* Al3InSb3As [R3m]: GGA-PBEsol calculated density 4.577 g cm⁻³, mean NN distance 2.590 Å, a-axis length 8.667 Å, lattice parameter c 10.64 Å, avg. distance from In to its 4 NNs 2.748 Å, avg. distance from Al to its 4 NNs 2.628 Å
* ordered Sn₀.₃₇₅Si₀.₁₂₅Ge₀.₅ [Amm2]: GGA-PBE calculated density 6.236 g cm⁻³, mean NN distance 2.677 Å, a-axis length 6.002 Å, lattice constant b 5.434 Å, lattice parameter c 11.02 Å, avg. distance from Sn to its 6 NNs 2.986 Å
* Hg₃Cd₃S₃Te₂Se [P31m]: GGA-PBEsol calculated density 6.601 g cm⁻³, mean NN distance 2.592 Å, a-axis length 7.493 Å, lattice parameter c 7.086 Å, avg. distance from Te to its 4 NNs 2.776 Å, avg. distance from Se to its 4 NNs 2.627 Å
* CsCoCl3 [P63/mmc]: GGA-PBE calculated density 3.509 g cm⁻³, mean NN distance 2.692 Å, a-axis length 7.401 Å, lattice parameter c 5.949 Å, avg. distance from Co to its 6 NNs 2.438 Å; vs experimental value: a = 7.19, c = 6.03 Å (hexagonal, CsNiCl3 type)
* Ga6AlInN8 [Pm]: GGA-PBE calculated density 5.760 g cm⁻³, mean NN distance 1.959 Å, a-axis length 5.283 Å, lattice constant b 3.246 Å, lattice parameter c 11.30 Å, interaxial angle β in the conventional cell 90.05 °
* GaTa₆Ge [Pm3̄]: GGA-PBE calculated density 14.62 g cm⁻³, mean NN distance 2.668 Å, avg. distance from Ge to its 12 NNs 2.899 Å, avg. distance from Ga to its 12 NNs 2.900 Å
* ordered HgSe₀.₁₂₅S₀.₁₂₅Te₀.₇₅ [Amm2]: GGA-PBEsol calculated density 7.892 g cm⁻³, mean NN distance 2.697 Å, a-axis length 9.054 Å, lattice constant b 9.053 Å, lattice parameter c 12.74 Å, avg. distance from S to its 4 NNs 2.587 Å
* ZnMgHgSe₃ [P1]: GGA-PBEsol calculated density 5.678 g cm⁻³, mean NN distance 2.498 Å, avg. distance from Zn to its 4 NNs 2.456 Å, avg. distance from Mg to its 4 NNs 2.565 Å
* ZnMg₃Cd₂O₆ [Cm]: GGA-PBE calculated density 4.646 g cm⁻³, mean NN distance 2.028 Å, a-axis length 12.41 Å, lattice constant b 3.393 Å, lattice parameter c 8.012 Å, interaxial angle β in the conventional cell 103.3 °
* Cs2InAlBrCl5 [I4mm]: GGA-PBEsol calculated density 3.616 g cm⁻³, mean NN distance 2.699 Å, a-axis length 7.487 Å, lattice parameter c 10.89 Å, average Br nearest-neighbor distance 2.566 Å, average Cl nearest-neighbor distance 2.327 Å
* ordered Al₀.₂₅In₀.₇₅ [I4/mmm]: GGA-PBEsol calculated density 6.561 g cm⁻³, avg. distance from In to its 12 NNs 3.226 Å, avg. distance from Al to its 12 NNs 3.226 Å
* ordered Zn₀.₂₅Hg₀.₇₅S₀.₅Te₀.₅ [P3m1]: GGA-PBEsol calculated density 7.258 g cm⁻³, mean NN distance 2.534 Å, a-axis length 4.295 Å, lattice parameter c 14.13 Å, avg. distance from Zn to its 4 NNs 2.553 Å, avg. distance from Hg to its 4 NNs 2.669 Å
* hexagonal Ta₂N [P3̄1m]: GGA-PBEsol calculated density 15.86 g cm⁻³, mean NN distance 2.138 Å, a-axis length 5.267 Å, lattice parameter c 4.917 Å, avg. distance from Ta to its 3 NNs 2.146 Å; vs experimental value: a = 5.285, c = 4.919 Å (β); Ta2N (hexagonal): density 15.86 g/cm³
* CrAlCdS₄ [Imma]: GGA-PBE calculated density 3.846 g cm⁻³, mean NN distance 2.444 Å, a-axis length 7.278 Å, lattice constant b 7.332 Å, lattice parameter c 10.34 Å, avg. distance from Cr to its 6 NNs 2.433 Å
* ordered Ga₀.₅Al₀.₅As₀.₂₅P₀.₇₅ [Fmm2]: GGA-PBE calculated density 3.484 g cm⁻³, mean NN distance 2.395 Å, a-axis length 7.871 Å, lattice constant b 7.871 Å, lattice parameter c 11.12 Å, avg. distance from As to its 4 NNs 2.463 Å
* SnSi₅C₆ [Pm]: GGA-PBEsol calculated density 4.103 g cm⁻³, mean NN distance 1.897 Å, a-axis length 5.479 Å, lattice constant b 3.157 Å, lattice parameter c 7.750 Å, interaxial angle β in the conventional cell 90.03 °